{"compound": "Pr6CoBr10", "space_group": "#2", "method": "hybrid DFT (HSE06)", "remark": "4f levels left out", "calculated least direct gap [eV]": 0.82}